Simulation summary

Q: What does ωB97M-V//r2SCAN+rVV10 give for the etch step (*O)2SiF2 + H2O(g) → (*O)SiF2(OH) + *OH (H2O breaking the Si-O back bond; once the site has reacted with 1 HF) on OH-covered SiO₂ (101) surface (α-cristobalite model) with 4.9 (Si-O)3Si-OH groups per nm² (surface area of 1.63 nm² per cell) (remark: not checked against measurements)?
A: The adsorption energy E_ads prior to reaction, with negative values for exothermic adsorption is -0.65 eV, the reaction energy relative to the separated reactants is -0.16 eV and the energy of reaction at the most stable site found, referenced to the separated reactants is -0.25 eV.

Task: estimate the LDA result for rutile TiO₂ with 1 Ti replaced by Mg and 1 oxygen vacancy in a supercell of 8 formula units (lowest-energy config. found, (001) film, ε_biaxial = -2%, SG Cm, ideal rutile axes a ≤ b) (remark: the same calculation in PBEsol on the r2SCAN+rVV10 structure missed its lab check).
Answer: clamped-ion permittivity ε_∞,a 6.25, ε^∞_bb 6.25 and clamped-ion dielectric constant in the c direction 6.92

Q: What does HSE06 give for interstitial oxygen in amorphous indium gallium oxide (In:Ga = 1:5) (at a site where it rests at charge 0 as a peroxide ion, with O bonded to Ga at 1.94 Å, Ga at 1.95 Å, and O bonded to Ga at 1.94 Å, Fermi level at the conduction band minimum, against ½O2) (remark: a learned potential made the glass; not checked against measurements, and a related check on crystals missed; one site in one model; includes a lasting rearrangement of the glass)?
A: The formation energy at charge -2 is -1.34 eV.

Q: What does HSE06 ΔSCF on r2SCAN geometries give for a Ga atom (with a share of the trapped electrons; neighbours O at 1.89, 1.97 and 2.01 Å; nearest metal Zn at 2.45 Å; 1.55 Å from the defect) at an O vacancy (charge 0; the missing O was bonded to 1 Ga and 3 Zn; nearest metals Zn at 1.5 Å, Ga at 1.6 Å, Zn at 2.2 Å, Zn at 2.6 Å and Zn at 2.8 Å) in amorphous indium gallium zinc oxide with an atomic ratio of In:Ga:Zn = 1:1:4 (remark: not checked against measurements; a learned potential made the glass; includes a lasting rearrangement of the glass)?
A: The Ga 2p BE shift vs. mean Ga BE of the defect-free film is -0.28 eV.